Simulation summary

Within the Bethe-Salpeter equation (on r2SCAN's bands), sodium hexafluorophosphate in Fm-3m (gap: G0W0) is found to have an E(first bright exciton) − E(S_1) of 1259 meV, an energy difference ΔE between the first non-dark singlet state and the lowest singlet state of 1259 meV, a total oscillator strength of the lowest bright exciton of 6.98 per nm³, a f_osc (first bright exciton, optimal polarization) of 7.0 per nm³ and an exciton singlet–triplet splitting of 479.1 meV.